First-principles data

C14 WBe$_{2}$ was studied in DFT (LDA), where its N(E) within ~0.4 eV of E$_{F}$ equals 0.250 states/eV per atom.
the K$_{2}$BF$_{6}$(010) surface (Cm) (d$_{slab}$ = 7.8 Å) was studied in DFT-r2SCAN, where its surface energy per unit area equals 0.21 J m⁻².
Within HISS+SOC, the HgAg$_{2}$SiSe$_{3}$Te(010) surface (Cm) (d$_{slab}$ = 12.5 Å) (remark: doubtful: it includes the strain energy of another functional's geometry) is found to have a surface energy per unit area of 0.26 J m⁻².
Mn substituting for Mg in Mg3Y2Cu (P63/mmc) (5.56% Mn) was studied in DFT-PBEsol, where its a equals 5.818 Å, its cell length c equals 9.119 Å, its average bond length at the dopant site (12 nearest neighbors) equals 3.007 Å and its ΔV/V (per-atom volumes) equals -1.330 %.
Within DFT-r2SCAN, ReAgKCl$_{6}$ (P312) is found to have a heat of formation of -1.12 eV atom⁻¹.
Within DFT-r2SCAN, cadmium substituting for indium in VInSe$_{2}$ (P$\bar{6}$m2) (substituted fraction x = 1/9) is found to have a substitution energy E$_{sub}$ of 0.17 eV.
Within DFT-r2SCAN, Nb substituting for Hf in a sheet of HfZrS2Te2 (1 in 6) is found to have a calculated highest occupied to lowest unoccupied eigenvalue gap of 0.000 eV.
TiMnFeAl (F-43m) was studied in MS2, where its calculated energy band gap equals 0.00 eV.
Within TPSS, the (001) surface of alpha-cristobalite BeF2 (P41212) (6.6 Å film) is found to have an EA of 2.03 eV.
Within DFT-r2SCAN, the Cu$_{2}$Co$_{3}$(10$\bar{1}$1) surface (R$\bar{3}$m) (d$_{slab}$ = 4.3 Å) is found to have a surface energy per unit area of 2.27 J m⁻².
Neutral interstitial carbon in Ti$_{4}$GeC$_{2}$P (P$\bar{6}$m2) (32-atom host supercell, chemical potentials taken from the elemental phases) was studied in DFT-r2SCAN, where its energy of formation equals 2.18 eV.
Within DFT-r2SCAN, a neutral Cs vacancy (16-fold site) in Cs4BeP2 (R-3m) (28-atom cell, from the pure elements) is found to have an energy of formation of 1.72 eV.